[SevenNet-0 (machine-learned potential)] B4 C4 Mg1 Pb1 in P2/m, No. 10: Hill shear modulus = 47.74 GPa, E_VRH = 128.7 GPa, Poisson's ratio from the Hill-averaged bulk and shear moduli = 0.348, longitudinal wave velocity of the polycrystalline aggregate = 6.663 km s⁻¹, S-wave velocity of the polycrystalline material = 3.214 km s⁻¹, θD from elastic constants = 475.1 K
[PET-OMat-S (machine-learned potential)] Au1 I6 In1 Rb2 in P4/mmm, No. 123: Hill shear modulus = 7.55 GPa, E_VRH = 20.03 GPa, c11 = 36.92 GPa, c12 = 11.77 GPa, c13 = 12.34 GPa, c33 = 28.27 GPa
[PET-OMat-S (machine-learned potential)] N3 Nb1 Ti2 in P-3m1, No. 164: Hill shear modulus = 129.8 GPa, E_VRH = 335.5 GPa, c11 = 431.4 GPa, c12 = 161.4 GPa, c13 = 211.6 GPa, c33 = 397.0 GPa
[PW91] Cd2 Hg2 S1 Te3 in Pm, No. 6 (remark: doubtful): Hill shear modulus = 12.15 GPa, E_VRH = 33.09 GPa, Poisson's ratio from the Hill-averaged bulk and shear moduli = 0.362, longitudinal wave velocity of the polycrystalline aggregate = 2.964 km s⁻¹, S-wave velocity of the polycrystalline material = 1.380 km s⁻¹, θD from elastic constants = 143.0 K
[MACE-MPA-0 (machine-learned potential)] wurtzite CdTe in P63mc, No. 186, initial space group Cmc21: Hill shear modulus = 11.72 GPa, E_VRH = 31.44 GPa, c11 = 49.78 GPa, c12 = 28.60 GPa, c13 = 20.29 GPa, c33 = 60.01 GPa; vs experimental value: CdTe (F-43m): shear modulus 14.2 GPa; CdTe (cubic, F-43m): Young's modulus 36.52 GPa
[revTPSS] cubic PbTiO3 in Pm-3m, No. 221: Hill shear modulus = 103.6 GPa, E_VRH = 263.2 GPa, c11 = 336.9 GPa, c12 = 117.3 GPa, c44 = 99.74 GPa; vs experimental value: C11 234 GPa (cubic paraelectric, 783 K), C44 62 GPa (cubic paraelectric, 783 K); PbTiO3 (P4mm): Young's modulus 81 GPa (298 K)
[EAM (force field)] Cu5 Ni1 Ti4 in P4/mmm, No. 123: Hill shear modulus = 33.32 GPa, E_VRH = 91.14 GPa, c11 = 123.2 GPa, c12 = 114.2 GPa, c13 = 107.9 GPa, c33 = 125.0 GPa
[GFN1-xTB (tight binding)] Si in Ia-3, No. 206: Hill shear modulus = 44.65 GPa, E_VRH = 111.3 GPa, energy relative to the diamond cubic phase = 163.5 meV per atom, Poisson's ratio from the Hill-averaged bulk and shear moduli = 0.246, estimated Vickers hardness (empirical correlation) = 6.743 GPa, longitudinal wave velocity of the polycrystalline aggregate = 7.575 km s⁻¹; vs experimental value: Si (Fd-3m): shear modulus 65.97 GPa (298 K, quasi-isotropic), Young's modulus 165 GPa, Poisson's ratio 0.23 (substrate, approximate); Si (diamond structure, Fd-3m): longitudinal speed of sound 8433 m/s; Si (diamond, Fd-3m): Knoop hardness 1150 kgf/mm², or 11.28 GPa (300 K)
[LDA] Se in P3121, No. 152: Hill shear modulus = 26.46 GPa, E_VRH = 64.79 GPa, c11 = 53.70 GPa, c12 = 15.13 GPa, c13 = 35.25 GPa; vs experimental value: shear modulus 9.2 GPa (trigonal, isotropic value for single-crystal data), Young's modulus 23.4 GPa (hexagonal, isotropic average from single-crystal elastic constants, ultrasonics), C11 18.6 GPa (trigonal, single crystal, 298 K), C12 7.1 GPa (hexagonal, single crystal, 300 K), C13 26.2 GPa (hexagonal, single crystal, 300 K)
[MACE-MPA-0 (machine-learned potential)] In4PAsSb2 in Cm: Hill shear modulus = 18.28 GPa, E_VRH = 48.45 GPa, Poisson's ratio from the Hill-averaged bulk and shear moduli = 0.326, estimated Vickers hardness (empirical correlation) = 2.760 GPa, longitudinal wave velocity of the polycrystalline aggregate = 3.671 km s⁻¹, S-wave velocity of the polycrystalline material = 1.867 km s⁻¹
[PET-MAD-S 1.6 (machine-learned potential)] C3 Ge2 Si5 in R3m, No. 160: Hill shear modulus = 78.25 GPa, E_VRH = 196.0 GPa, c11 = 213.3 GPa, c12 = 55.57 GPa, c13 = 91.47 GPa, c33 = 324.2 GPa
[MACE-MPA-0+D3(BJ) (machine-learned potential)] Ba3 Hf2 O9 Zr1 in Cmmm, No. 65: Hill shear modulus = 96.86 GPa, E_VRH = 242.3 GPa, Poisson's ratio from the Hill-averaged bulk and shear moduli = 0.251, longitudinal wave velocity of the polycrystalline aggregate = 6.231 km s⁻¹, S-wave velocity of the polycrystalline material = 3.593 km s⁻¹, θD from elastic constants = 483.6 K
[MACE-MPA-0 (machine-learned potential)] Cd1 Pb1 Se1 Te1 in R3m, No. 160: Hill shear modulus = 14.91 GPa, E_VRH = 39.54 GPa, c11 = 60.49 GPa, c12 = 32.69 GPa, c13 = 25.63 GPa, c33 = 53.21 GPa
[PET-OMat-S (machine-learned potential)] TiCr3N4 in Pm-3m (remark: not the ground state): Hill shear modulus = 117.1 GPa, E_VRH = 304.3 GPa, c11 = 515.4 GPa, c12 = 121.5 GPa, c44 = 81.52 GPa, Poisson's ratio from the Hill-averaged bulk and shear moduli = 0.299
[MACE-MPA-0 (machine-learned potential)] Hf2 N4 Ti1 Zr1 in P2/m, No. 10: Hill shear modulus = 135.9 GPa, E_VRH = 348.0 GPa, Poisson's ratio from the Hill-averaged bulk and shear moduli = 0.281, longitudinal wave velocity of the polycrystalline aggregate = 6.652 km s⁻¹, S-wave velocity of the polycrystalline material = 3.673 km s⁻¹, θD from elastic constants = 541.7 K
[MACE-MPA-0 (machine-learned potential)] In1 N4 V3 in Pm-3m, No. 221 (remark: not the ground state): Hill shear modulus = 63.06 GPa, E_VRH = 172.8 GPa, c11 = 310.6 GPa, c12 = 176.7 GPa, c44 = 60.58 GPa, Poisson's ratio from the Hill-averaged bulk and shear moduli = 0.370